Computed values

r²SCAN run on Chevrel phase HoMo6Se8 finished: shear modulus = 39 GPa, Young's modulus = 101 GPa